First-principles data

4H-SiC (P63mc) with Sb on 2.78% of the C sites (1.3×10²¹ cm⁻³), periodic array of neutral dopants, site beside 4 Si (hexagonal), at the undoped r2SCAN lattice, site symmetry 3m, no spin-orbit coupling | HSE06 on r²SCAN geometries (remark: not checked against measurements; another form is close in energy, and other methods may prefer it) | band velocity relative to the undoped band's (corrected for the array's band folding, at the Fermi surface): 0.99 | spectral weight kept by the unfolded band (at the Fermi surface): 72 % | share of the band on Sb (at the Fermi surface): 5.5 % | share of the band on the replaced atom before doping (at the Fermi surface): 0.7 %
Fe (Im-3m), in shear on (112) along [-1-11], other stresses relaxed | PBEsol | shortest Fe-Fe distance (among the unstrained crystal's neighbours, at the highest stress): 2.38 Å | longest Fe-Fe distance (among the unstrained crystal's neighbours, at the highest stress): 3.11 Å